First-principles data

According to a mean-field microkinetic model on optB88-vdW//rev-vdW-DF2 (worse than guessing on published processes), thermal ALD of Mo on Mo(110) using Mo(C6H6)2 and O3 (doses: 10 Pa for 2 s then 100 Pa for 10 s, with 5 s purges) (remark: this model missed its lab check; the model has no sink for the precursor's carbon, so any that stays limits growth; saturation is unsure, as dense layers rebuild the surface; no growth of Mo, with solid MoO2 favoured; that may be false, as this functional puts deposition too far uphill; the lack of growth may be false, as a ligand can't leave in the model) has a net Mo growth per cycle at 100 °C of 0.00 atoms/nm², a net Mo growth per cycle at 200 °C of 0.00 atoms/nm² and a net Mo growth per cycle at 300 °C of 0.00 atoms/nm².